Calculated properties

Formula, Space group, Method, Result
orthorhombic LaZn₂AsN, "Cmcm, No. 63", r2SCAN meta-GGA, imaginary dielectric function ε2 (interband only) at 3 eV 9.6; imaginary dielectric function ε2 (interband only) at 5 eV 9.1
cubic Ra₂CaRuO₆, "Fm3̄m, No. 225", r2SCAN meta-GGA, imaginary dielectric function ε2 (interband only) at 3 eV 5.9; imaginary dielectric function ε2 (interband only) at 5 eV 0.13
orthorhombic Zr₂In₃, "Fdd2, No. 43", r2SCAN meta-GGA, imaginary dielectric function ε2 (interband only) at 0.5 eV 43; imaginary dielectric function ε2 (interband only) at 0.75 eV 30; imaginary dielectric function ε2 (interband only) at 1 eV 27; imaginary dielectric function ε2 (interband only) at 1.25 eV 25; imaginary dielectric function ε2 (interband only) at 1.5 eV 25; imaginary dielectric function ε2 (interband only) at 2 eV 20
orthorhombic Y₄Ni₃Al, "Pmm2, No. 25", r2SCAN meta-GGA, imaginary dielectric function ε2 (interband only) at 0.5 eV 72; imaginary dielectric function ε2 (interband only) at 0.75 eV 56; imaginary dielectric function ε2 (interband only) at 1 eV 37; imaginary dielectric function ε2 (interband only) at 1.25 eV 33; imaginary dielectric function ε2 (interband only) at 1.5 eV 24; imaginary dielectric function ε2 (interband only) at 2 eV 16
tetragonal Y₄As₃Se, "I4/mmm, No. 139", r2SCAN meta-GGA, imaginary dielectric function ε2 (interband only) at 0.5 eV 4.5; imaginary dielectric function ε2 (interband only) at 0.75 eV 1.2; imaginary dielectric function ε2 (interband only) at 1 eV 0.44; imaginary dielectric function ε2 (interband only) at 1.25 eV 0.29; imaginary dielectric function ε2 (interband only) at 1.5 eV 1.0; imaginary dielectric function ε2 (interband only) at 2 eV 4.9
hexagonal ScIrAl, "P6̄2m, No. 189", r2SCAN meta-GGA, imaginary dielectric function ε2 (interband only) at 0.5 eV 57; imaginary dielectric function ε2 (interband only) at 0.75 eV 55; imaginary dielectric function ε2 (interband only) at 1 eV 48; imaginary dielectric function ε2 (interband only) at 1.25 eV 28; imaginary dielectric function ε2 (interband only) at 1.5 eV 21; imaginary dielectric function ε2 (interband only) at 2 eV 20
ScPdAl, Pnma, r2SCAN meta-GGA, imaginary dielectric function ε2 (interband only) at 0.5 eV 48; imaginary dielectric function ε2 (interband only) at 0.75 eV 44; imaginary dielectric function ε2 (interband only) at 1 eV 41; imaginary dielectric function ε2 (interband only) at 1.25 eV 30; imaginary dielectric function ε2 (interband only) at 1.5 eV 26; imaginary dielectric function ε2 (interband only) at 2 eV 21
hexagonal CaIn₂, "P6₃/mmc, No. 194", r2SCAN meta-GGA, imaginary dielectric function ε2 (interband only) at 0.5 eV 6.7; imaginary dielectric function ε2 (interband only) at 0.75 eV 5.5; imaginary dielectric function ε2 (interband only) at 1 eV 8.9; imaginary dielectric function ε2 (interband only) at 1.25 eV 18; imaginary dielectric function ε2 (interband only) at 1.5 eV 25; imaginary dielectric function ε2 (interband only) at 2 eV 61
NiRh6Ir5, Cmmm, r2SCAN meta-GGA, imaginary dielectric function ε2 (interband only) at 3 eV 17; imaginary dielectric function ε2 (interband only) at 5 eV 4.5
rhombohedral BaCaIrGa, "R3m, No. 160", r2SCAN+rVV10, imaginary dielectric function ε2 (interband only) at 0.5 eV 104; imaginary dielectric function ε2 (interband only) at 0.75 eV 58; imaginary dielectric function ε2 (interband only) at 1 eV 17; imaginary dielectric function ε2 (interband only) at 1.25 eV 12; imaginary dielectric function ε2 (interband only) at 1.5 eV 10; imaginary dielectric function ε2 (interband only) at 2 eV 11
orthorhombic Zr₂Rh₅Ir, "Pbam, No. 55", r2SCAN meta-GGA, imaginary dielectric function ε2 (interband only) at 3 eV 22; imaginary dielectric function ε2 (interband only) at 5 eV 11
SrNiIn6, P4/mmm, r2SCAN meta-GGA, imaginary dielectric function ε2 (interband only) at 3 eV 15; imaginary dielectric function ε2 (interband only) at 5 eV 4.0
cubic CuPd₄Se₈, "F4̄3m, No. 216", r2SCAN meta-GGA, imaginary dielectric function ε2 (interband only) at 0.5 eV 5.6; imaginary dielectric function ε2 (interband only) at 0.75 eV 8.2; imaginary dielectric function ε2 (interband only) at 1 eV 21; imaginary dielectric function ε2 (interband only) at 1.25 eV 22; imaginary dielectric function ε2 (interband only) at 1.5 eV 25; imaginary dielectric function ε2 (interband only) at 2 eV 22
FeNi2Zn, Cmmm, r2SCAN meta-GGA, imaginary dielectric function ε2 (interband only) at 0.5 eV 57; imaginary dielectric function ε2 (interband only) at 0.75 eV 34; imaginary dielectric function ε2 (interband only) at 1 eV 22; imaginary dielectric function ε2 (interband only) at 1.25 eV 21; imaginary dielectric function ε2 (interband only) at 1.5 eV 19; imaginary dielectric function ε2 (interband only) at 2 eV 20
tetragonal Ca₂Pt₃AuGe₄, "P4̄m2, No. 115", r2SCAN meta-GGA, imaginary dielectric function ε2 (interband only) at 3 eV 6.9; imaginary dielectric function ε2 (interband only) at 5 eV 6.8
MgNiZn11, C2/m, r2SCAN meta-GGA, imaginary dielectric function ε2 (interband only) at 0.5 eV 124; imaginary dielectric function ε2 (interband only) at 0.75 eV 92; imaginary dielectric function ε2 (interband only) at 1 eV 57; imaginary dielectric function ε2 (interband only) at 1.25 eV 41; imaginary dielectric function ε2 (interband only) at 1.5 eV 36; imaginary dielectric function ε2 (interband only) at 2 eV 25